Compound	Space group	Case	Theory	Remark	Substitution energy [eV]
Sn4S7Se	Pm	Bi_Sn (site 4 of 4), 1 in 8	PBE+D3(BJ)	-	1.23
hafnium zirconium sulfide (Hf3ZrS8)	P-3m1	Ta_Hf (site 1 of 2), 1 in 9	r2SCAN+rVV10	-	2.40
cadmium zinc indium oxide (CdZn2In2O6)	R3m	Al_Zn (site 1 of 2), 1 in 8	DFT (PBE)	-	-3.74
SrSO3	P21/m	vanadium atom occupying a S lattice site, 1 in 6	DFT (PBEsol)	-	-1.03
MoWS3Te	P3m1	Sb_W (next to 3 S and 3 Te), 1 in 6	optB88-vdW	doubtful: it includes the strain energy of another functional's geometry	4.22
VWSe2Te2	P-6m2	S_Se, 1 in 8	rVV10	-	-0.51
Ga3PSb2	P3m1	Se_P (site 1 of 2), 1 in 6	DFT (PBE)	-	-0.16
stannite-type FeCu2GeS4	-	Al_Ge, 1 in 4	DFT (PBE)	not the ground state	-1.77